First-principles data

Within DFT-r2SCAN, Bi on La's site in hexagonal La2O3 (P-3m1) (charge -2) (remark: metastable, as the same atoms form a lower defect) is found to have an average partial charge from Bader analysis of 2 lanthanum atoms 3.8 Å away from the defect center of 2.08 e, an average partial charge from Bader analysis of 2 oxygen atoms 3.9 Å away from the defect center of -1.37 e, an average partial charge from Bader analysis of 2 lanthanum atoms 4.1 Å away from the defect center of 2.07 e, a Bader partial charge q on one lanthanum atom lying 4.2 Å from the defect center of 2.06 e and an average partial charge from Bader analysis of 2 lanthanum atoms 4.6 Å away from the defect center of 2.07 e.
Within LAK on r²SCAN geometries, an O atom (bonded to 3 In and 1 Zn; 3.56 Å from the defect) at an O vacancy holding one H (charge +1; as H on metal; the missing O was bonded to 2 In and 2 Zn; nearest metals Zn at 2.0 Å, In at 2.3 Å, In at 2.3 Å, Zn at 3.0 Å and Zn at 3.1 Å) in a-InGaZnO (In:Ga:Zn = 2:1:3) (remark: such values missed their lab check; a learned potential made the glass) is found to have a ¹⁷O quadrupole coupling C_Q (eQV_zz/h) of 3.32 MHz.
Si (Fd-3m) with V on 1.56% of the Si sites (7.7×10²⁰ cm⁻³) (periodic array of neutral dopants, at the undoped r2SCAN lattice, no spin-orbit coupling) was studied in DFT-r2SCAN (remark: not checked against measurements; its carriers are neither clearly free nor bound; the valence band edge is ill-defined), where its doping-induced shift of the lowest level of the split valence band edge (minority spin) equals -0.559 eV, its spectral weight of the lowest sublevel of the split VB edge for minority spin equals 10 %, its energy of the second-lowest minority-spin VBM-derived level relative to the undoped VBM equals 0.042 eV and its spectral weight of the 2nd-lowest sublevel of the split VB edge for minority spin equals 84 %.
V_Ga close to the interface of Al2O3 on the Ga-terminated (001) face of GaAs (interface 1 (Al2O3 on the upper cation-terminated (001) face of GaAs), 0.8 Å into GaAs, bonded to 2 As + 2 O) was studied in HISS (remark: one site in one model; the same calculation in HSE06 missed its lab check), where its thermodynamic charge transition level ε(-1/-2) referenced to the GaAs valence band maximum equals 1.33 eV and its thermodynamic charge transition level ε(-2/-3) referenced to the GaAs valence band maximum equals 1.53 eV.
the reaction Pt(Cp)* → Pt(cyclo[CCHCHCHCH])* + H* on Pt(111) was studied in harmonic transition-state theory on RPBE//rev-vdW-DF2 (remark: an adsorbate's ring lies on the surface, and has nearly left its metal; the barrier may be too low, as DFT didn't follow the whole path), where its common logarithm of the rate constant of the back reaction in s⁻¹ per site, at 300 °C and unit coverages equals 9.4.
Within HSE06 on r²SCAN geometries, an In atom (bonded to 5 O at 2.08 to 2.37 Å) in amorphous In-Ga-Zn oxide (In:Ga:Zn = 4:1:1) (defect-free, quenched sample 6) (remark: such values missed their lab check, which had only other elements; a learned potential made the glass) is found to have a ¹¹⁵In NQCC (C_Q) of -293 MHz.
An O atom (of a hydroxyl; neighbours Zn at 2.04 Å (which has 5 O), In at 2.23 Å (5 O), In at 2.36 Å (6 O); H at 0.992 Å; 0.99 Å from the defect) at interstitial H (charge +1; as a hydroxyl; nearest metals Zn at 2.4 Å, In at 2.6 Å, Zn at 2.7 Å, In at 2.7 Å and In at 2.8 Å) in amorphous In-Zn mixed oxide with a molar In-to-Zn ratio of 5:1 was studied in HSE06 on r²SCAN geometries (remark: such values missed their lab check; a learned potential made the glass), where its ¹⁷O quadrupole coupling C_Q (eQV_zz/h) equals -4.38 MHz and its quadrupolar asymmetry parameter η_Q equals 0.71.
a V_As defect in the vicinity of the interface between HfO2 and the In-terminated (001) surface of InAs (5.0 Å into the InAs from interface 1, the upper cation-terminated (001) face of InAs against HfO2, at a site bonded to 4 In, Fermi level at the VBM of InAs, against grey As) was studied in HISS (remark: one site in one model; not checked against measurements), where its defect formation energy in charge state +3 equals 1.93 eV, its defect formation energy in charge state +2 equals 2.35 eV, its defect formation energy in charge state +1 equals 2.24 eV, its defect formation energy in charge state 0 equals 3.25 eV, its defect formation energy in charge state -1 equals 4.03 eV and its defect formation energy in charge state -2 equals 5.37 eV.
oxygen vacancy (V_O) in the vicinity of the HfO2/Si(001) interface (6.5 Å into the amorphous HfO2 from interface 1, the upper (001) face of Si against HfO2, total charge +1, reaction: H in the O vacancy → the vacancy + H on a nearby anion) was studied in DFT-r2SCAN (remark: one path at one site in one model; only H's modes are counted; not checked against measurements), where its ZPE correction to the forward barrier (H) equals -0.059 eV, its zero-point correction to the forward migration or reaction barrier for ²H equals -0.041 eV, its change in reverse barrier height due to zero-point energy, H case equals -0.125 eV, its ZPE correction to the reverse activation energy (D) equals -0.089 eV, its zero-point energy correction to the reaction energy, with hydrogen equals 0.067 eV and its reaction-energy shift from zero-point motion for ²H equals 0.047 eV.
Within r²SCAN + one-dimensional multiphonon theory with HSE06 coupling, an iridium substitutional in diamond cubic Si (total spin moment of 0 μB in the +1 charge state and 1 μB in the 0 charge state) (remark: the carrier changes its orbital on the way; from an extrapolated curve; other routes probably dominate; such values missed their lab check badly, and real capture can be far faster) is found to have a σ_p (direct multiphonon, 300 K, q = 0) of 7.2e-18 cm².
a shorted metal-ferroelectric-metal structure of Pca2_1 ZrO2(001) with Ti-terminated TiN(111) as top and bottom electrodes (8 cation planes thick, rock-salt TiN strained to fit the film, abrupt single-domain model, polarization counted from cubic fluorite, with 1/2 O removed for each outermost cation at its top interface, polarized toward the top interface) was studied in PBEsol on r²SCAN+rVV10 geometries (remark: not checked against measurements; includes any change in the interface's reconstruction), where its relative formation energy ΔE_f (stoichiometric interface as zero, O2 reservoir at 0 K, uncorrected) equals 5.12 eV per O removed.
Within DFT-HSE06, an N vacancy with added H near the Si3N4/Si(001) interface (depth in a-Si3N4 = 3.7 Å, relative to interface 1) (remark: one site in one model; not checked against measurements) is found to have an energy of passivation with H2 molecules as the source or sink of atoms (E_F midway between the Si VBM and CBM, negative if exothermic) of -0.81 eV.
An O atom (bonded to 3 In at 2.06 to 2.10 Å) in amorphous In-Ga-Zn oxide (In:Ga:Zn = 2:1:2) (defect-free, quenched sample 7) was studied in HSE06 on r²SCAN geometries (remark: such values missed their lab check; a learned potential made the glass), where its ¹⁷O quadrupole coupling C_Q (eQV_zz/h) equals 5.05 MHz.
Within PBEsol on r²SCAN geometries, the recoil ejection of Cl from the surface of (110)-oriented molybdenum with 7.2 × 10¹⁴ chlorine atoms/cm² added to its bare surface (topmost Cl, bonded to 3 Mo atoms of the slab, initial velocity along the outward normal, 0.84 nm² supercell, T = 0 K) (remark: the same calculation in r2SCAN missed its lab check on differences between elements' cohesive energies) is found to have an E_removal (neutral Cl to infinite separation, unrelaxed) of 4.47 eV.
the gas-phase abstraction MoI4 + SiCl3 → MoI3 + SiCl3I was studied in ωB97X-D3(BJ), where its Hirshfeld stockholder charge on the first product's molybdenum atom equals 0.35 e, its Si–I internuclear separation for the new bond in the second-listed product equals 2.39 Å, its MBO(Si–I) for the new bond in the second product equals 1.24 and its Hirshfeld charge on Si in the second product equals 0.29 e.
ZnTe (F-43m) with N on 3.12% of the Te sites (5.6×10²⁰ cm⁻³) (periodic array of neutral dopants, at the undoped r2SCAN+rVV10 lattice, no spin-orbit coupling) was studied in TASK on r²SCAN geometries (remark: not checked against measurements), where its L-valley energy relative to the conduction band minimum in the undoped host equals 0.259 eV and its dopant-induced change in the L-valley offset from the conduction band edge equals 0.571 eV.
An O atom (neighbours Ga at 1.82 Å (which has 4 O), Ga at 1.89 Å (5 O), Zn at 2.01 Å (5 O)) in low-density amorphous InGaZnO4 (5.53 g/cm³) (sample 6, generated by quenching, no defect introduced, smeared by 1 eV, energy axis anchored to the peak position measured for ZnO) was studied in r²SCAN with half a core hole (remark: such values missed their lab check; a learned potential made the glass), where its O K-edge absorption onset at a cross section of 0.25 Mb equals 532.75 eV, its E_centroid (O K-edge XAS, 528–548 eV) equals 539.14 eV, its oxygen K-edge absorption peak energy (1st of 2 peaks) equals 535.8 eV and its position of the 2nd of 2 oxygen K-edge absorption peaks equals 545.4 eV.
Within LAK on r²SCAN geometries, AlSb (F-43m) with C on 6.25% of the Al sites (1.1×10²¹ cm⁻³) (periodic array of neutral dopants, at the undoped r2SCAN+rVV10 lattice, no spin-orbit coupling) (remark: not checked against measurements) is found to have a computed doping-induced change in the separation of the host-like conduction and valence band edges of -0.004 eV.
Within DFT-r2SCAN, an O atom (bonded to 1 Ga and 2 Zn; 3.61 Å from the defect) at an O vacancy holding two H (charge +2; as one H on metal and a hydroxyl; the missing O was bonded to 4 Zn; nearest metals Zn at 1.8 Å, Zn at 1.9 Å, Zn at 2.1 Å, Zn at 2.4 Å and Zn at 3.4 Å) in amorphous Ga-Zn oxide (Ga:Zn = 1:2) (remark: not checked against measurements; a learned potential made the glass; without the cell's charged background, about 0.2 eV higher per unit of positive charge; with the core hole its sign may differ) is found to have an initial-state O 1s core-level binding energy shift relative to the O average in the defect-free film of -0.09 eV and a change in the atom's initial-state O 1s binding energy on introducing the defect of 0.04 eV.
Within optB88-vdW on rev-vdW-DF2 geometries, an ordered monolayer of the phosphonic acid C7H9O3P (R-PO(OH)2 → RPO3H* + H*, R = benzyl, H* on a surface anion) on adsorbate-free AlN(10-10) (2-molecule cell, 2.59 molecules/nm²) (remark: this kind of calculation missed its lab check; such changes were mostly too negative; protons moved, so the layer isn't quite the equation's product) is found to have a work function shift relative to the uncoated surface, from the vacuum potential step in the absence of band bending of 0.46 eV.
Ruthenium in an interstitial position in rutile MgF2 (P42/mnm, no. 136) was studied in r²SCAN with HSE06 band edges (remark: a lower state may be missing; less sure for a partly filled d or f shell; an unsure finite-size correction; the host's gap may be too narrow), where its (3+/2+) triple donor level above the valence band equals 2.90 eV, its (3+/2+) triple donor level below the conduction band equals 6.56 eV, its (2+/+) double donor level above the valence band equals 5.02 eV and its (2+/+) double donor level below the conduction band equals 4.45 eV.
Within G0W0@ωB97X-D3(BJ)//ωB97X-D3(BJ), gaseous AlFCl2 (name: dichlorofluoroaluminium) (remark: not checked against measurements) is found to have a vertical ionization energy from occupied level 8 (counted from the HOMO, degenerate levels as one) of 25.7 eV and a vertical ionization energy from occupied level 9 (counted from the HOMO, degenerate levels as one) of 36.9 eV.
Within RPBE//r²SCAN+rVV10, the etch step (*Ge)3Ge(CH3) + HF(g) → (*Ge)2GeF(CH3) + *GeH (HF breaking the Ge-Ge back bond) on Ge(111) capped by a monolayer of H, one on each topmost Ge (surface unit cell of 1.25 nm²) (remark: not checked against measurements) is found to have an adsorption energy of the reactant in the initial state, negative when bound of -0.01 eV and a reaction energy from the separated reactants to the product of 0.97 eV.
Within r²SCAN+rVV10, the (010) face of orthorhombic NiSi (Pnma, b shortest), initially bare, with bromine adsorbed at an areal density of 14.2 atoms nm⁻² (surface unit cell of 1.13 nm²) (remark: a rebuilt layer, which a real surface needn't reach; the starting surface has a lower form) is found to have a work function Φ of 4.65 eV and a work-function difference, modified minus unmodified surface of -0.13 eV.
Within DD-PBE0 on r²SCAN geometries, Sr_i in amorphous La2O3 (charge state +2, E_F at midgap, averaged over the lowest-energy site of each cell) (remark: not checked against measurements; a learned potential made the glass; the glass settled further in some cells; this method may prefer other sites) is found to have an incorporation energy relative to an isolated Sr atom of -6.55 eV.
Within DFT-r2SCAN, wurtzite ZnS with Cd on 8.33% of the cation sites (stress-free, one quasi-random Zn44Cd4S48 cell, uniform polarization reversal through the layered hexagonal structure) (remark: the same calculation in r2SCAN+rVV10 missed its lab check; real films switch at far lower fields) is found to have a forward intrinsic coercive field (maximum-slope estimate from the switching path) of 30.2 MV/cm and an intrinsic coercive field for backward switching, from the steepest slope of the energy path of 30.3 MV/cm.
EtOH adsorbed on bare WC(0001), ending in W (molecular adsorbate, areal density 1.14 nm⁻²) was studied in vdW-DF2 (remark: the same calculation in r2SCAN+rVV10 missed its lab check), where its energy of adsorption, negative when adsorption is favorable equals -0.74 eV.
a bilayer of H-WSTe (S-W-Te from the bottom) on H-WSTe (Te-W-S from the bottom) in AbA BcB stacking (sites lettered from the bottom, anions in capitals) was studied in HSE06 on r²SCAN+rVV10 geometries (remark: not checked against measurements), where its valence band edge E_v at the zone centre relative to the vacuum above the top surface equals -3.941 eV, its proportion of the valence-band-edge state localised in layer 1 from the bottom equals 47 %, its proportion of the valence-band-edge state localised in layer 2 from the bottom equals 53 %, its E_CBM at K w.r.t. the vacuum above the top surface equals -2.978 eV, its contribution of layer 1 from the bottom to the conduction band minimum equals 100 % and its contribution of layer 2 from the bottom to the conduction band minimum equals 0.00 %.
Within r²SCAN on PBEsol geometries, random substitution of ruthenium by fluorine in tetragonal Ru2Al3 (I4/mmm, no. 139) (c = 6.0/100 per lattice site, or 15% relative to Ru sites only) (remark: many defects may have changed form on relaxing; not fully relaxed) is found to have an approximate relative contribution of aluminum to the PDOS at E_F of 11 %, an approximate relative contribution of ruthenium to the PDOS at E_F of 88 % and an approximate relative contribution of fluorine to the PDOS at E_F of 1 %.
The reaction Ti* + iPrOH(g) → Ti(OiPr)* + H* (on O) at a top Ti atom (originally bonded to 5 O) on clean (110) facet of rutile-structured TiO2 (surface unit cell of 1.15 nm²) was studied in RPBE//r²SCAN+rVV10 (remark: not checked against measurements; sensitive to the slab's thickness), where its reaction energy of ligand uptake equals -0.57 eV.
Sn on Mo's site in Mo3Si (Pm-3n) was studied in optB86b-vdW on r²SCAN geometries (remark: not checked against measurements), where its defect formation energy of dissolved Sn, chemical potentials fixed by bulk Sn and bulk Mo equals 3.27 eV.
a 3-atom Mn cluster on bare TaC(100) (unreacted with the surface) was studied in r²SCAN+rVV10 (remark: this method missed its lab check; its magnetic state differs between methods), where its energy of the non-flat (heaped or upright) geometry referenced to the flat-lying geometry equals 0.90 eV.